Simulation summary

transition-state theory on optB88-vdW//r2SCAN+rVV10 run on amorphous SiO2 with 4.1 OH per nm², carrying the product of O-H* + Ru(C6H6)(chd) → O-Ru(C6H6)(chd·H)*, H2 adsorbed, 1.45 nm² periodic slab, gas held at 10 Pa (remark: not checked against measurements; one patch of a glass that a learned potential made; the precursor's own reaction is doubtful; the reference surface relaxed to a lower form; the slab has a lower form) finished: log10(equilibrium coverage) of the molecularly adsorbed species at 250 °C, as a fraction of sites and with reactions neglected = -8.0